[DFT (PBEsol)] ordered MgS0.25Se0.25Te0.5 (P-42m), +1% (001) biaxial strain: volume = 29 Å^3/atom
[PBE0@PBE] K2SeO (P63mc), under uniaxial strain of +1.6% in the [0001] direction: theoretical band gap = 2.9 eV